Simulation summary

Y$_{3}$LaN$_{4}$ [P2/c, no. 13]
functional: r²SCAN
band-gap shift per unit pressure: -10.5 meV/GPa
computed band gap volume deformation potential: 1.66 eV
computed dE_g^dir/d ln V: 1.66 eV
bulk modulus B: 157 GPa